Calculated properties

ScInN2 (space group P-4m2), -0.5% biaxial strain in the (001) plane | rSCAN | effective mass of electrons: 0.28 m0
N2TaV (space group No. 44) | r2SCAN meta-GGA | enthalpy of formation: -1.32 eV/atom